MS-PBEl gives WCo (space group Pmma) (remark: doubtful: it includes the strain energy of another functional's geometry) a formation enthalpy of 0.08 eV per atom.
DFT (r2SCAN) predicts that LiNi₃ (space group Pm-3m) has a formation enthalpy of 0.05 eV per atom.